{"compound": "C4 Cr2 Mo1 Ta1", "space_group": "P2/m, No. 10", "method": "MACE-MPA-0 (machine-learned potential)", "remark": "without LO-TO splitting", "highest Γ-point phonon frequency [cm^-1]": 587}
{"compound": "Y2ScIrAl3Sn2", "space_group": "Amm2", "system": "on the lattice of Y2ScIrGa3Sn2", "method": "DFT-PBEsol", "DOS within ~0.2 eV of E_F [states/eV per atom]": 0.275}